Computed values

Task: estimate the HSE06 result for a (11-20) slab of InAlO3 (R3c) (7.7 Å film).
Answer: calculated lowest direct bandgap 3.411 eV

Q: What does LDA give for a sheet of BiSF (P3m1) (3 layers) (remark: doubtful: the gap is so narrow that the bands may be crossed or inverted)?
A: The calculated lowest direct bandgap is 0.280 eV.

Q: What does HSE06 give for the (10-11) surface of CaBe2P2 (P-3m1) (8.7 Å film)?
A: The calculated lowest direct bandgap is 1.859 eV.

Task: estimate the rMS-RPBEl result for a sheet of HfSSe (C2/c) (2 layers).
Answer: calculated lowest direct bandgap 0.995 eV

Task: estimate the HISS+SOC result for a (100) slab of AuTlS2 (P4/mbm) (7.4 Å film).
Answer: calculated lowest direct bandgap 1.976 eV

Task: estimate the HSE06 result for a (11-20) slab of Cd4ZnS4Te (R3m) (4.1 Å film).
Answer: calculated lowest direct bandgap 3.120 eV

Q: What does HSE06+D3 give for Sn2PtS6 (R-3)?
A: The calculated lowest direct bandgap is 2.790 eV.

Q: What does PBEsol give for a (100) film of SrInAlTe4 (about 12 Å thick (on the ordered crystal's own axes))?
A: The calculated lowest direct bandgap is 1.322 eV.

Q: What does PBEsol give for a (010) slab of strontium disulfide (C2/c) (9.0 Å film)?
A: The calculated lowest direct bandgap is 1.444 eV.

Q: What does HSE06 give for the (110) surface of BaSrMgAs2 (Cmc21) (13.1 Å film)?
A: The calculated lowest direct bandgap is 1.355 eV.

Q: What does PBEsol give for the (110) surface of Ba2MgSeO6 (Fm-3m) (5.6 Å film)?
A: The calculated lowest direct bandgap is 1.312 eV.

Task: estimate the HISS result for a (100) slab of CdHgZnS3 (P21) (12.0 Å film).
Answer: calculated lowest direct bandgap 2.792 eV

Task: estimate the TASK result for a (11-20) slab of Ac2S2Te (P-3m1) (9.7 Å film).
Answer: calculated lowest direct bandgap 3.396 eV

Q: What does HSE06+D3(BJ) give for an isolated sheet of InGeTe3 (P-31m) (2 layers)?
A: The calculated lowest direct bandgap is 1.395 eV.

Q: What does sX-LDA give for a (11-20) slab of La2LuScO6 (P3m1) (5.6 Å film)?
A: The calculated lowest direct bandgap is 3.623 eV.

Experimentally, bulk AlP (cubic, F-43m) has a smallest direct gap of 3.6 eV (4.2 K, at Γ point).
Task: estimate the PBEsol result for the (11-20) surface of wurtzite AlP (P63mc) (7.7 Å film).
Answer: calculated lowest direct bandgap 1.798 eV